compound  space group  functional  states at Fermi level [per eV per atom]
TiMo3N4  #42  r²SCAN  0.33